Crystal, Symmetry, expt., Functional, Incompressibility [GPa]
CaLa2Zn4Si4, Immm, -, r²SCAN, 80
ordered Hf0.5Zr0.5Ga, Amm2, -, r²SCAN, 128
C1 Pd1 V2, R-3m, -, r²SCAN, 219
Cs2 Li1 S4 V1, Fddd, -, r2SCAN+rVV10, 18
Cu2 Ga3 Ni1 Sc1 Zr2, Amm2, -, r²SCAN, 131
C6H6AgNO4, P21/c, -, r2SCAN+rVV10, 27
Co1 Ru2 Sc3, P4/mmm, -, r²SCAN, 130
Hf1 Mg2 Sc2, I4/mmm, -, r²SCAN, 57
pyrite FeS2, Pa-3, "bulk modulus 147.4 GPa (pyrite, isotropic polycrystalline average)", r²SCAN, 155
Ba2 Hf1 Se5 Zn1, Cmc21, -, r2SCAN+rVV10, 45
Cu2 Si2 Tb1, I4/mmm, -, r²SCAN, 126
Ni8Au, I4/mmm, -, r²SCAN, 206
C20H24Cl2N8Ru, I4, -, r2SCAN+rVV10, 12
Sr2Fe(CN)2, Ibam, -, r²SCAN, 104
Bi1 S2 Y3, P-3m1, -, r²SCAN, 82
Ag3Sn, I4/mmm, -, r²SCAN, 87